According to PBEsol ΔSCF on r²SCAN+rVV10 geometries, a surface Cu atom (bonded to 9 Cu, and to 2 C of the adsorbate; 0.2 Å above the adsorbate-free surface's top heavy atom) beside intact adsorbed (1,3-cyclohexadiene)(methylcyclopentadienyl)iridium on clean Cu(111) (adsorbate coverage of 0.67 per nm²) (remark: its lab check passed, but had no case like this; partly dissociated, with a bond stretched by over 18%) has a BE(Cu 2p3/2) relative to the Fermi edge with single-line experimental calibration of 932.74 eV and a Cu 2p3/2 binding energy shift relative to the substrate peak of -0.07 eV.